Crystal & Symmetry & System & Method & Result \\
\hline
Y$_{6}$WO$_{12}$ & R$\bar{3}$, rhombohedral & - & HSE06 hybrid DFT & theoretical energy gap 4.64 eV \\
La$_{2}$GeCl$_{2}$ & R$\bar{3}$m, rhombohedral & +0.8% biaxial strain in the (0001) plane & PET-MAD-S 1.6+D3(BJ) (machine-learned potential) & average volume per atom 30.1 Å^3/atom \\
Sc$_{4}$CoAu$_{2}$Ga & R$\bar{3}$m, rhombohedral & - & PET-OMat-S (machine-learned potential) & lowest zone-centre optic mode frequency (negative when imaginary) 40.24 1/cm \\
Heusler TiCu$_{2}$Al & - & - & HISS & B$_{0}$ 147 GPa \\